Computed values

zirconium copper silicide (ZrCuSi) [Pnma] by r2SCAN => E_form -0.7 eV/atom
1200 °C-grown Si with 10^19.71/cm³ Ga doping by r2SCAN => base-10 logarithm of the hole concentration per cm³ 19.71, chemical-potential supersaturation -0.393 eV